DFT results

cyclo[CH2CH2CH2CH2CH2CH2CH2CH] on the Si termination of IrSi(011) (axis setting b < a < c); r2SCAN+rVV10//rev-vdW-DF2 (remark: the same calculation in rev-vdW-DF2 missed its lab check); formation energy relative to CH4(g) and H2(g): 5.36 eV
cubic BAs [F-43m], H on As's site, with the pure elements as reservoirs; rev-vdW-DF2 with HSE06 band edges (remark: a lower state may be missing; not checked against measurements); midgap formation energy: 4.29 eV; equilibrium charge state for a mid-gap Fermi level: 0.00 e
an O vacancy with 2 N in place of 2 O beside it near the interface of amorphous Al2O3 on amorphous InGaZnO4, 0.7 Å into the amorphous InGaZnO4 from interface 2; DFT (r2SCAN) (remark: one site in one model; one charge is only metastable; the glass itself may hold the carrier; the defect moves or rebonds away from this site; includes a wider rearrangement of the stack; the same calculation in HSE06 missed its lab check); (0/-2) charge transition level above the VBM of amorphous InGaZnO4: 2.25 eV
zinc-blende GaAs [F-43m], Cr on Ga's site, charge -1, 4 unpaired electrons, no free-carrier scattering, 1e20 defects/cm³; r2SCAN + T-matrix and Boltzmann transport (remark: this method missed its lab check on dopants that give free carriers; the defect's scattering is probably a little low; leaves out scattering by the defect's spin or reorientation; rough, as its electronic state depends on the k-points; sensitive to a small gap between the defect's levels); lattice thermal conductivity κL at room temperature including only the force-constant perturbation of the defect: 15.9 W/mK
amorphous GaZnO_x (Ga/Zn = 1/1), O vacancy holding one H (charge 0; as H on metal; the missing O was bonded to 1 Ga and 3 Zn; nearest metals Zn at 1.7 Å, Zn at 2.0 Å, Ga at 2.2 Å, Zn at 2.3 Å and Ga at 3.3 Å); hybrid DFT (HSE06) (remark: not checked against measurements; a learned potential made the glass); Eq − ½(E_(q−1) + E_(q+1)) (> 0: charge state q never stable): 0.88 eV
β-Si3N4(0001) slab terminated by 6.0 NH2 and 6.0 NH per square nanometer of surface, N atom (in C2H10HfN3; bonded to 2 C and Hf; accepting an H bond from N) of the adsorbed product of the step N-Hf(NH2)(NMe2)2* + NH3 → N-Hf(NH2)2(NMe2)* + HNMe2 (earlier: Hf(NMe2)4 binds at N-H and loses NMe2 as HNMe2, then NH3 replaces the grafted group's NMe2 with NH2, releasing HNMe2), θ = 0.67 nm⁻²; HSE06 ΔSCF on r2SCAN+rVV10 geometries (remark: not checked against measurements; the product may have lower forms); ΔEB(N 1s) vs. N bonded to 2 C and 1 Hf in Hf(NMe2)4(g): -1.74 eV
atomic S on the Cu(111) surface, 2.0 S atoms/nm², most stable site; rev-vdW-DF2; maximum host-atom displacement: 0.10 Å; host-lattice strain energy: 0.09 eV
the reaction HCOO* → CO2* + H* on Rh(111); harmonic transition-state theory on rev-vdW-DF2 (remark: this method missed its lab check on barriers); log10 of the rate constant of the forward reaction in s⁻¹ at 200 °C: 5.1; log10 of the rate constant of the forward reaction in s⁻¹ at 300 °C: 6.5; log10 of the rate constant of the forward reaction in s⁻¹ at 400 °C: 7.5; log₁₀(k_−1/s⁻¹), reverse step, per site with θ = 1 for each reacting adsorbate, T = 300 °C: 4.5
clean tungsten (110) surface, reaction [C5H4N]* + Hf(OtBu)4 → OtBu* + [C5H4N]Hf(OtBu)3* (Hf(OtBu)4 = tetrakis(tert-butoxo)hafnium) at a full inhibitor layer of pyridine (bound by pyridine → C5H4N* + ½ H2; 4.7 per nm²), A = 1.48 nm² per cell; optB88-vdW//r2SCAN+rVV10 (remark: not checked against measurements; from a constrained structure, not a true saddle); saddle-point energy relative to the isolated reactants: 7.25 eV; activation barrier relative to the adsorbed state: 8.49 eV
CH3N(C)CHC adsorbed on the Ni (111) facet; r2SCAN+rVV10//rev-vdW-DF2 (remark: the same calculation in rev-vdW-DF2 missed its lab check); formation energy (gas-phase references: CH4, NH3, H2): 5.54 eV
Mg on Ti's site in amorphous Ti42C17N41, mean over sites; DFT (r2SCAN) (remark: not checked against measurements; a learned potential made the glass); energy of substitution with Mg and Ti chemical potentials taken from the bulk elements: 2.03 eV
SrCo2Al9 intermetallic [P6/mmm], relaxed using the r2SCAN functional; DFT (r2SCAN); Sharvin conductance per unit area through the (0001) plane: 0.269 ×10¹⁵ S/m²; Sharvin conductance per unit area through the (10-10) plane: 0.186 ×10¹⁵ S/m²; Sharvin conductance per unit area through the (11-20) plane: 0.182 ×10¹⁵ S/m²; Sharvin conductance per unit area through the (10-11) plane: 0.262 ×10¹⁵ S/m²
gaseous BCl(OH), name: chloro(hydroxo)boron; binary-encounter-Bethe (BEB) theory on Hartree-Fock orbitals with an ωB97M-V threshold (remark: not checked against measurements); total electron-impact ionization cross section at 70 eV: 6.53 Å²; total electron-impact ionization cross section at 100 eV: 6.41 Å²; total electron-impact ionization cross section at 200 eV: 5.14 Å²; total electron-impact ionization cross section at 500 eV: 3.05 Å²; total electron-impact ionization cross section at 1000 eV: 1.85 Å²
oxidation of the Si–H bond in SiF3-H by H2O2 in aqueous solution, stepwise oxidation mechanism, 3 additional explicit waters, etchant concentration 1 mol/L; r2SCAN-D4/SMD//B3LYP-D4 (remark: this method missed its lab check); Gibbs free energy barrier at 25 °C (largest rise from the reactants or any preceding minimum): 28.4 kJ/mol; log10(k_Eyring/s⁻¹) per bond at 25 °C with 1 mol/L etchant: 7.8
dissociation of adsorbed SiCl into adsorbed Cl and adsorbed Si on the Si-terminated NiSi2(111) surface; harmonic transition-state theory on optB88-vdW//rev-vdW-DF2 (remark: the same calculation in rev-vdW-DF2 missed its lab check on barriers; the barrier may be too low, as DFT didn't follow the whole path); log10 of the rate constant of the forward reaction in s⁻¹ at 200 °C: 8.9; log10 of the rate constant of the forward reaction in s⁻¹ at 300 °C: 9.5; log10 of the rate constant of the forward reaction in s⁻¹ at 400 °C: 10.0; log₁₀(k_−1/s⁻¹), reverse step, per site with θ = 1 for each reacting adsorbate, T = 300 °C: 4.6
gaseous GaFCl2⁺, doublet, cation of: dichlorofluorogallium; ωB97X-D3(BJ); zero point energy (ZPE): 0.124 eV
In3AlAs4 [P-43m], W on In's site, an ordered alloy, in the growth that favours it most, with chemical potentials relative to the elements of 0 eV for W and -0.54 eV for In; r2SCAN+rVV10 with HSE06 band edges (remark: the defect may not keep this charge in a larger cell; not checked against measurements); formation energy E_f of the defect with charge +3 for a Fermi level at the top of the valence band: 2.28 eV
gaseous SiH2(NEt2), name: (diethylamido)dihydridosilicon; ωB97X-D3(BJ); Hirshfeld atomic charge of Si: 0.19 e; Hirshfeld charge on each terminal H atom bonded to the central Si: -0.08 e; sum of Hirshfeld atomic charges over the diethylamido ligand: -0.03 e; Si Hirshfeld spin population: 0.69; spin population (Hirshfeld) of each terminal hydrogen attached to the central silicon: 0.06; spin population on the NEt₂ group from Hirshfeld partitioning: 0.19
gas-phase reaction Hacac → CH3C(OH)CHCO + CH3, Hacac: acetylacetone (enol); ωB97M-V//PBE0-D3(BJ); molar enthalpy of reaction at 298 K: 375.4 kJ/mol
amorphous InGaZnO4 (cooled at 270 K/ps), Zn atom (bonded to 4 O; 3.99 Å from the defect) at interstitial H (charge +1; as a hydroxyl; nearest metals Zn at 2.6 Å, In at 2.6 Å, In at 2.7 Å, Ga at 3.4 Å and Ga at 3.4 Å); LAK on r2SCAN geometries (remark: such values missed their lab check; a learned potential made the glass); ⁶⁷Zn quadrupole coupling C_Q (eQV_zz/h): 10.7 MHz
gas-phase dissociative ionization e⁻ + TiCl2(NMe2) → TiCl2 + NMe2⁺ + 2 e⁻; r2SCAN-D4//ωB97X-D3(BJ) (remark: not checked against measurements; a ground state's spin is unsure; the ion is taken intact, though it has a lower isomer); minimum energy thermochemically required for the reaction at 0 K: 12.11 eV
monoclinic HfO2(-111) hydroxylated to 2.3 bridged and 2.3 terminal OH groups/nm², N atom (in C4H12HfN2; bonded to 2 C and Hf, and to Hf of the surface) of the adsorbed product of the step O-H* + O-Hf(NMe2)3* → (O)2Hf(NMe2)2* + HNMe2 (earlier: Hf(NMe2)4 binds at O-H and loses NMe2 as HNMe2), θ = 0.76 nm⁻²; HSE06 ΔSCF on r2SCAN+rVV10 geometries (remark: its lab check passed, but had no case like this; the product may have lower forms); N 1s binding energy (referenced to the vacuum level of the adsorbate-free surface, calibrated to one measured line): 403.15 eV
Al dopant on the Zn sublattice at the (11-20)-plane 180° domain wall in wurtzite ZnO, armchair domain wall, defect charge +1, wall area per defect 116 Å², moving as a flat plane; HSE06 on r2SCAN+rVV10 geometries (remark: not checked against measurements; uncorrected for its images' field, which can attract the wall); Ea for the wall step through the defect, easier direction: 1.119 eV; Eb (wall step through the defect, harder direction): 1.120 eV; largest overall uphill energy for the domain wall to get past the defect, easier of the two directions: 1.123 eV; highest overall energy barrier for domain-wall motion past the defect in the harder direction: 1.123 eV
amorphous InGaO_x (In/Ga = 1/1), O atom (bonded to 3 In and 1 Ga; 3.16 Å from the defect) at an O vacancy holding one H (charge +1; as H on metal; the missing O was bonded to 1 In and 3 Ga; nearest metals Ga at 1.8 Å, In at 2.0 Å, Ga at 2.5 Å, Ga at 2.7 Å and Ga at 3.0 Å); DFT (r2SCAN) (remark: not checked against measurements; a learned potential made the glass; without the cell's charged background, about 0.2 eV higher per unit of positive charge; with the core hole its sign may differ); initial-state O 1s core-level shift (CLS) from the mean O binding energy in the defect-free film: 0.36 eV; defect-induced initial-state shift in the O 1s binding energy of the same atom: -0.08 eV